First-principles data

Compound; Symmetry; Method; Remark; Result
Pt7In; Fm-3m; vdW-DF-C09; -; volume 15.6 Å³ per atom
BNbO4; F-43m, #216; PBEsol; without LO-TO splitting; highest zone-center phonon frequency 1120 cm⁻¹
CuAl4InO8; R3m, #160; HSE06; -; "density 4.929 g/cm³; mean distance to the nearest neighbour 1.879 Å; lattice constant a 5.714 Å; lattice constant c 14.81 Å; mean distance from the In site to its 6 nearest neighbours 2.119 Å"
Pb3SnS2Se2; R-3m; PBEsol; -; formation energy -0.52 eV per atom